First-principles data

When the reaction NiCp(NO)* → Ni(cyclo[CCHCHCHCH])(NO)* + H* on Ni/Si-terminated NiSi(010) (axes b < a < c) is calculated with harmonic transition-state theory on RPBE//rev-vdW-DF2 (remark: an adsorbate's ring lies on the surface, and has nearly left its metal), the log10 of the backward rate constant in s⁻¹ (300 °C, per site at unit coverages) is 2.3.
We ran HSE06 on a silicon vacancy near the interface of ZrO2/SiO2 on the (001) surface of Si (1.7 Å inside the Si from Si/SiO2 interface 1 (top (001) face of Si), site with 4 bonds to Si) (remark: one site in one model; shallow levels aren't counted; a nearby site is lower; a lower state of another sort isn't counted; the defect moves or rebonds away from this site; includes a wider rearrangement of the stack) and found that its stable charge with the Fermi level at the VBM of Si is 1 e and its stable charge with the Fermi level at the CBM of Si is -1 e.
We ran LAK on r2SCAN geometries on an O atom (bonded to 3 Ga; 3.45 Å from the defect) at an O vacancy holding one H (charge -1; as H on metal; the missing O was bonded to 2 In and 1 Zn; nearest metals In at 1.5 Å, In at 1.8 Å, Zn at 2.1 Å, Ga at 3.3 Å and Zn at 3.5 Å) in low-density a-InGaZnO4 model with ρ = 5.24 g·cm⁻³ (remark: such values missed their lab check; a learned potential made the glass; it may ionize in a larger cell; metals trap two of the electrons, and in HSE06 such forms are almost never as stable as charge +1; the sign means little, as η is near 1) and found that its quadrupole coupling C_Q of ¹⁷O is -3.45 MHz.
When P interstitial in a-Ru46W28N26 (geometry-optimized from the largest cavities, site average) is calculated with RPBE on r2SCAN geometries (remark: the same calculation in r2SCAN missed its lab check; a learned potential made the glass; the glass settled further at some sites; single hops understate the barrier to diffusion), the barrier of the easiest single hop is 0.82 eV and the solution energy at the easiest hop's saddle (against bulk P) is 0.32 eV.